First-principles data

With r²SCAN with HSE06 band edges, we obtain for interstitial Li in wurtzite AlN (P63mc) (remark: a lower state may be missing; a further charge may be stable) a most positive stable charge of 1 e and a minimum stable charge q_min of 0.00 e.